Compound & Space group & Case & Functional & Remark & Density of states within about 0.4 eV of the Fermi level [states/eV per atom] \\
\hline
tetragonal Ca5In & P4/mmm, No. 123 & substitutional Ag on the In site (Ag(In)), 1 in 4 & LDA & - & 1.022 \\
orthorhombic Zr2AuB2 & Cmmm, No. 65 & substitutional Sc on the Zr site (Sc(Zr)), 1 in 12 & r²SCAN+D3(BJ)-ATM & - & 0.458 \\
tetragonal Ca5AuZn4 & P4/mmm, No. 123 & - & PBEsol & - & 0.664 \\
hexagonal SrAu6Ga4 & P-6m2, No. 187 & neutral missing Au atom (v(Au)) (4-fold site), 33-atom cell & PBEsol & - & 0.356 \\
monoclinic Sc5ZrN6 & C2/m, No. 12 & - & LDA & - & 0.124 \\
V2HfTa2C5 & R3m & B substituting for C (next to 3 Hf and 3 Ta), 1 in 20 & r²SCAN+SOC & - & 0.337 \\
Sn3Se4 & - & freestanding sheet & r²SCAN+SOC & - & 0.420 \\
WTiMo2S8 & Pmm2 & neutral Mo interstitial, 24-atom cell & vdW-DF-cx & doubtful: the cells may differ in a second way, such as a distortion that only some of them made, so their differences needn't come from the stated change & 0.332 \\